Computed values

LDA gives LaScGa6 (P4/mmm) a density of states within about 0.4 eV of the Fermi level of 0.432 states/eV per atom.

LDA gives a substitutional Re impurity at the Ta site in tantalum diboride (P-3m1) (site fraction 1/18) a density of states within about 0.4 eV of the Fermi level of 0.343 states/eV per atom.

PBEsol predicts that a substitutional Pd impurity at the Co site in Ir7Co (Fm-3m) (site fraction 1/4) has a density of states within about 0.4 eV of the Fermi level of 1.118 states/eV per atom, a spin polarisation near the Fermi level of 8.48 % and a largest spin moment on one atom of 1.306 μB.

HSEsol predicts that a substitutional Mn impurity at the Mg site in MgRu2Ge2 (I4/mmm) (site fraction 1/5) has a density of states within about 0.4 eV of the Fermi level of 0.198 states/eV per atom, a spin polarisation near the Fermi level of -5.73 %, a net spin moment of the cell of 4.903 μB and a largest spin moment on one atom of 4.747 μB.

PBEsol gives ScCoRhSn (Pmmm) a density of states within about 0.4 eV of the Fermi level of 0.579 states/eV per atom, a spin polarisation near the Fermi level of 10.36 %, a shear modulus (Hill average) of 52.49 GPa, a Young's modulus (Hill average) of 141.6 GPa, a largest spin moment on one atom of 0.661 μB and an energy of mixing from ScCo2Sn and ScRh2Sn in the P4/mmm structure of 19.38 meV/atom.

PBEsol predicts that a neutral Hf antisite on the vanadium site (site 1 of 4) in HfV8W3 (P3m1) (36-atom supercell) has a density of states within about 0.4 eV of the Fermi level of 0.745 states/eV per atom.

PBEsol gives silver indium selenide (R-3m) a density of states within about 0.4 eV of the Fermi level of 0.350 states/eV per atom.

PBEsol predicts that a substitutional Au impurity at the Pt site in Ti3Pt (Pm-3n) (site fraction 1/8) has a density of states within about 0.4 eV of the Fermi level of 1.184 states/eV per atom.

HSE06 predicts that a neutral Cu antisite on the Zr site in CaZrCu2 (P4/mmm) (32-atom supercell) has a density of states within about 0.4 eV of the Fermi level of 0.632 states/eV per atom.

LDA gives MgYIn (P31m) a density of states within about 0.4 eV of the Fermi level of 0.327 states/eV per atom.

r2SCAN-L gives a Ge substitutional in palladium (Fm-3m) (site fraction 1/27) a density of states within about 0.4 eV of the Fermi level of 1.526 states/eV per atom.

r2SCAN predicts that Ti4O5 (I4/m) has a density of states within about 0.4 eV of the Fermi level of 0.475 states/eV per atom.

WC gives Au5Ag (P-6m2) a density of states within about 0.4 eV of the Fermi level of 0.269 states/eV per atom.

MGGAC gives a neutral Y self-interstitial in Y5ZrSb6 (C2/m) (36-atom supercell) a density of states within about 0.4 eV of the Fermi level of 0.403 states/eV per atom.

HSE12s gives CuZnBi (F-43m) a density of states within about 0.4 eV of the Fermi level of 0.257 states/eV per atom.

r2SCAN gives LaRu2Zn2C (P4/mmm) a density of states within about 0.4 eV of the Fermi level of 0.452 states/eV per atom.